Within RPBE, a NiGeAs(110) slab in #31 (remark: on (110), next to Ni) is found to have a dissociative adsorption barrier of gas-phase H<sub>2</sub> (RPBE) of 0.75 eV and an E<sub>TS</sub> for H<sub>2</sub> dissociation in RPBE of 0.75 eV.

a V<sub>5</sub>Ge<sub>3</sub>B(10-10) slab in #193 was studied in RPBE (remark: on (10−10), nearest to V), where its dissociative adsorption barrier of gas-phase H<sub>2</sub> (RPBE) equals 0.14 eV.

Within RPBE, an Y<sub>4</sub>C<sub>5</sub>(110) slab in #55 (remark: on (110), nearest to Y) is found to have a dissociative adsorption barrier of gas-phase H<sub>2</sub> (RPBE) of 0.15 eV.

Within RPBE, a SnSc<sub>4</sub>N<sub>3</sub>(0001) slab in #194 (remark: on the Sc side of (0001), nearest to Sc) is found to have a dissociative adsorption barrier of gas-phase H<sub>2</sub> (RPBE) of 0.18 eV and an E<sub>TS</sub> for H<sub>2</sub> dissociation in RPBE of 0.18 eV.

a CoLaGeN(001) slab in #129 was studied in RPBE (remark: on the LaN side of (001), next to La and N), where its dissociative adsorption barrier of gas-phase H<sub>2</sub> (RPBE) equals 0.17 eV, its E<sub>TS</sub> for H<sub>2</sub> dissociation in RPBE equals 0.17 eV and its dissociative chemisorption energy of H<sub>2</sub> with fragments on neighbouring sites at the RPBE level equals -0.42 eV.

Within RPBE, a Ruddlesden–Popper Ti<sub>2</sub>Sr<sub>3</sub>O<sub>7</sub>(001) slab (remark: on (001), nearest to O and Sr) is found to have a dissociative adsorption barrier of gas-phase H<sub>2</sub> (RPBE) of 0.35 eV and an E<sub>TS</sub> for H<sub>2</sub> dissociation in RPBE of 0.35 eV.

a SnGaO<sub>2</sub>(01-12) slab in #166 was studied in RPBE (remark: on (01−12), next to Ga and O), where its dissociative adsorption barrier of gas-phase H<sub>2</sub> (RPBE) equals 0.948 eV and its E<sub>TS</sub> for H<sub>2</sub> dissociation in RPBE equals 0.95 eV.

Within RPBE, the (001) surface of TiGeSb in P4/nmm (remark: on (001), next to Sb and Ti) is found to have a dissociative adsorption barrier of gas-phase H<sub>2</sub> (RPBE) of 1.22 eV, an E<sub>TS</sub> for H<sub>2</sub> dissociation in RPBE of 1.22 eV and a dissociative chemisorption energy of H<sub>2</sub> with fragments on neighbouring sites at the RPBE level of 1.03 eV.

Within RPBE, a SnPt<sub>4</sub>Ni<sub>3</sub>(001) slab in #139 (remark: on (001), next to Ni and Pt) is found to have a dissociative adsorption barrier of gas-phase H<sub>2</sub> (RPBE) of 0.28 eV, a dissociation barrier of adsorbed H<sub>2</sub> (RPBE) of 0.36 eV, an E<sub>TS</sub> for H<sub>2</sub> dissociation in RPBE of 0.28 eV and a dissociative chemisorption energy of H<sub>2</sub> with fragments on neighbouring sites at the RPBE level of 0.07 eV.

Within RPBE, the (112) surface of MoMn2B4 in Immm (remark: on (112), next to B and Mo) is found to have a dissociative adsorption barrier of gas-phase H<sub>2</sub> (RPBE) of 0.11 eV, a dissociation barrier of adsorbed H<sub>2</sub> (RPBE) of 0.28 eV and an E<sub>TS</sub> for H<sub>2</sub> dissociation in RPBE of 0.11 eV.

Within RPBE, a Zn<sub>4</sub>Pt<sub>2</sub>Ca(100) slab in #136 (remark: on (100), next to Pt) is found to have a dissociative adsorption barrier of gas-phase H<sub>2</sub> (RPBE) of 0.56 eV, an E<sub>TS</sub> for H<sub>2</sub> dissociation in RPBE of 0.56 eV and a dissociative chemisorption energy of H<sub>2</sub> with fragments on neighbouring sites at the RPBE level of 0.17 eV.